We ran MS2 on tetragonal Li₂MnSiSe₄ [I-42m] ((001) in-plane biaxial strain of +2.25%, no out-of-plane cell relaxation) and found that its net moment is 0.62 μB per atom.